{"compound": "La₂SnO₄", "space_group": "I4/mmm, #139", "method": "r2SCAN+rVV10", "ΔHf [eV per atom]": -2.85}
{"compound": "Ru₄B", "space_group": "Pbcm, #57", "method": "r²SCAN", "D_calc [g/cc]": 11.34, "decomposition energy ΔEd (compound minus competing phases) [meV/atom]": 138, "cohesive energy [eV per atom]": 6.28, "DOS at EF [per eV per atom]": 0.95}